{"formula": "cubic CsNaZrF₆", "sg": "F4̄3m, No. 216", "xc": "Slack's formula on r2SCAN's elastic constants", "lattice thermal conductivity at 300 K from the Slack model [W/m-K]": 1.3}
{"formula": "orthorhombic TiSnO₄", "sg": "Cmm2, No. 35", "xc": "Slack's formula on r2SCAN's elastic constants", "lattice thermal conductivity at 300 K from the Slack model [W/m-K]": 23.8}
{"formula": "tetragonal sodium perrhenate (NaReO₄)", "sg": "I4₁/a, No. 88", "xc": "Slack's formula on r2SCAN's elastic constants", "lattice thermal conductivity at 300 K from the Slack model [W/m-K]": 1.0}
{"formula": "CaNb2O4", "sg": "Pbcm", "xc": "Slack's formula on r2SCAN's elastic constants", "lattice thermal conductivity at 300 K from the Slack model [W/m-K]": 4.5}
{"formula": "ZnC2N3", "sg": "C2/m", "xc": "Slack's formula on r2SCAN+rVV10's elastic constants", "lattice thermal conductivity at 300 K from the Slack model [W/m-K]": 0.3}
{"formula": "BaBiO2I", "sg": "Cmcm", "xc": "Slack's formula on r2SCAN's elastic constants", "lattice thermal conductivity at 300 K from the Slack model [W/m-K]": 1.7}
{"formula": "trigonal Ca₃Mg₂Cu₂As₄", "sg": "P3̄m1, No. 164", "xc": "Slack's formula on r2SCAN+rVV10's elastic constants", "lattice thermal conductivity at 300 K from the Slack model [W/m-K]": 11.2}